Simulation summary

orthorhombic Al3AsSb2 (space group Pmm2) was studied in DFT-r2SCAN, where its lowest zone-center optical phonon frequency (negative if imaginary) equals 54.26 cm⁻¹, its lattice thermal conductivity at 300 K, averaged over x, y and z equals 36.87 W m⁻¹ K⁻¹ and its mean κ_lat of the monoisotopic crystal at T = 300 K equals 37.88 W m⁻¹ K⁻¹.